Computed values

tetragonal Ga8RuU2 (P4/mmm) by r2SCAN meta-GGA (remark: not the ground state) -> density of states within about 0.4 eV of the Fermi level 0.530 states/eV per atom, spin polarisation near the Fermi level 19.53 %
Rh2B3 (P63/mmc) by DFT (PBEsol) -> volume 10 Å³ per atom
monoclinic Se$_{10}$V$_2$Zr$_3$ (C2/m, #12) by PBEsol+DMFT -> largest lasting moment of a d shell in the paramagnet 1.194 μB, largest instantaneous moment of a d shell 2.043 μB, mass enhancement of the quasiparticles 2.126
trigonal ordered Ga$_{1.5}$Al$_{1.5}$P$_2$N (P3m1, #156), -3.6% biaxial strain in the (11-20) plane by PBEsol+D3(BJ)-ATM -> calculated band gap 0.0 eV